Computed values

Sc2Sb2Se4TeS, sheet by DFT-PBEsol (remark: doubtful) → E_vac − E_VBM 4.8 eV